With optB86b-vdW, we obtain for Heusler Ni2TiGa in Fm-3m, cubic a magnetization M of 0.0 μB per atom.
Calculations on CsGdZnTe3 in Cmcm, orthorhombic with vdW-DF2 (remark: in its own antiferromagnetic order) yield a magnetization M of 0.0 μB per atom.
Calculations on tolbachite (CuCl2) in C2/m, monoclinic with DFT (r2SCAN) (remark: in its own antiferromagnetic order) yield a magnetization M of 0.0 μB per atom.
With HSEsol, we obtain for KEuPSe4 in P21/m, monoclinic a magnetization M of 1.0 μB per atom.
With vdW-DF2, we obtain for MnGa4 in Im-3m, cubic (remark: in its own antiferromagnetic order) a magnetization M of 0.0 μB per atom.
With r2SCAN+rVV10, we obtain for RbCoF3 in Pm-3m, cubic (remark: in its own antiferromagnetic order) a magnetization M of 0.0 μB per atom.
Calculations on UAs2 in P4/nmm with PBE+D3 (remark: in its own antiferromagnetic order) yield a magnetization M of 0.0 μB per atom.
With revPBE, we obtain for marcasite-type FeSe2 a magnetization M of 0.0 μB per atom.
With r2SCAN+rVV10, we obtain for La4FeSb2S10 in Pbcm, orthorhombic (remark: in its own antiferromagnetic order) a magnetization M of 0.0 μB per atom.
Calculations on MnB4 in P21/c, monoclinic with B3LYP (remark: in its own antiferromagnetic order) yield a magnetization M of 0.0 μB per atom.
With RPBE, we obtain for 2-MnP4 in P-1, triclinic a magnetization M of 0.0 μB per atom.
With revPBE+D3, we obtain for Gd4GaSbS9 in Aea2, orthorhombic a magnetization M of 0.0 μB per atom.
Calculations on Mn3Si in Fm-3m with r2SCAN+D4 yield a magnetization M of 0.2 μB per atom.
With r2SCAN+rVV10, we obtain for C15 ZrMo2 a magnetization M of 0.0 μB per atom.
Calculations on orthorhombic CuGeO3 with r2SCAN+rVV10 (remark: in its own antiferromagnetic order) yield a magnetization M of 0.0 μB per atom.
With r2SCAN+D3, we obtain for filled skutterudite CeRu4P12 (remark: in its own antiferromagnetic order) a magnetization M of 0.0 μB per atom.